First-principles data

InN (indium(III) nitride), $\mathrm{P_{N}}$ center, in equilibrium with the host's decomposition products / r²SCAN with HSE06 band edges / formation energy (charge +3, Fermi level at VBM) 2.13 eV / formation energy (charge +2, Fermi level at VBM) 2.14 eV / formation energy (charge +1, Fermi level at VBM) 1.90 eV / formation energy (charge 0, Fermi level at VBM) 1.78 eV
tetragonal tungsten bronze Ba$_{3}$Ta$_{5}$O$_{15}$(100) slab, outermost layer O (out of TaO$_{2}$), subsurface TaO (out of TaO$_{2}$) and Ba / r²SCAN / outward relaxation of surface O atoms relative to the slab center -0.15 Å